| compound | symmetry | functional | lowest zone-center optical phonon frequency (negative if imaginary) [cm^-1] |
|---|---|---|---|
| WGeSi | #63 | PET-MAD-S 1.6 (machine-learned potential) | 146.7 |
| MgTiNi2Bi2 | #160 | MACE-MPA-0 (machine-learned potential) | 65.39 |
| Cd4ZnTe5 | #160 | PET-OMAD-S (machine-learned potential) | 22.04 |
| NaBiSeTe | #160 | DFT-PBE | 66.55 |
| Sn4SSe7 | Pm | PET-OMAD-S+D3(BJ) (machine-learned potential) | 40.63 |
| Sc3Ga2N5 | #12 | PET-OMat-S (machine-learned potential) | -52.21 |
| Mg2SnSiN4 | #82 | PET-OMat-S (machine-learned potential) | 220.5 |
| MoSiC2 | P63mc | PET-OMAD-S (machine-learned potential) | 64.76 |
| ScNbSi2 | Pmc21 | PET-OMAD-S (machine-learned potential) | 139.2 |
| TiPdSi2 | #11 | DFT-PBEsol | 89.48 |
| InGaSeTe | #156 | PBE+D3(BJ) | 18.45 |
| Zn5S4Te | #119 | SevenNet-l3i5 (machine-learned potential) | 44.48 |